Crystal & Space group & Theory & Small-sphere absorption in water over the 400–700 nm range [μm²/μm³] & Small-sphere absorption in water over the 700–1350 nm range [μm²/μm³] \\
\hline
HfAgZn & P$\bar{6}$m2, hexagonal & DFT-r2SCAN & 15 & 4.3 \\